Calculated properties

According to r²SCAN + transition-state theory, V_O in low-density a-InGaZnO4 (5.24 g/cm³) (mean value over samples) (remark: a learned potential made the glass; not checked against measurements) has an activation energy of diffusion for the defect in the +2 charge state, 100–400 °C of 1.56 eV.
According to ωB97M-V//ωB97X-D3(BJ), the gas-phase dissociation Ru(allyl)I(CO)2 → Ru(allyl)I(CO) + CO (remark: not checked against measurements) has a bond dissociation energy (BDE) at 0 K of 1.25 eV.